Simulation summary

HSE06 at r²SCAN's lattice predicts that a complex of a germanium-for-zirconium substitution and an oxygen interstitial in m-zirconium oxide (charge state 0, 4-fold coordinated O site, C1 symmetry) (remark: the structure may be metastable in r2SCAN) has a bond length O-O (at the defect) of 1.401 Å.
r²SCAN+rVV10 gives an O atom (in C5H5FeO3; bonded to O and C; one of 2 alike) of the adsorbed product of the step O-Fe(C5H5)* + O3 → O-Fe(C5H5O3)* (earlier: FeCp2 binds at O-H and loses Cp as CpH) on silanol-terminated SiO$_2$ (α-cristobalite, (101) face) with 4.9 single ≡Si–OH sites per nm² (surface coverage 0.61 nm⁻²) (remark: the product may have lower forms) a bond length O-O of 1.44 Å, a bond length O-C of 1.44 Å and a height above the adsorbate-free surface's top heavy atom of 2.2 Å.